Within HSE, AgInLaSr (space group No. 216) (remark: without LO-TO splitting) is found to have a highest phonon wavenumber at q = 0 (without LO–TO splitting) of 122 1/cm.